Simulation summary

4H-SiC (P63mc), B on Si's site next to B on Si's site, 4H polytype, charge 0, on the Si site with 4 C at 1.89 to 1.90 Å
functional: DFT (r2SCAN)
remark: such values missed their lab check
initial-state Si 2p core-level shift ΔEB with respect to the perfect crystal for the atom at 3.2 Å from the defect centre: -0.06 eV
initial-state Si 2p core-level shift ΔEB with respect to the perfect crystal for the atom at 3.4 Å from the defect centre: -0.16 eV
initial-state C 1s core-level shift ΔEB with respect to the perfect crystal for the atom at 3.5 Å from the defect centre: 0.79 eV
initial-state Si 2p core-level shift ΔEB with respect to the perfect crystal for the atom at 3.8 Å from the defect centre: 0.09 eV
initial-state Si 2p core-level shift ΔEB with respect to the perfect crystal for the atom at 3.9 Å from the defect centre: -0.02 eV
initial-state C 1s core-level shift ΔEB with respect to the perfect crystal for the atom at 3.9 Å from the defect centre: 0.17 eV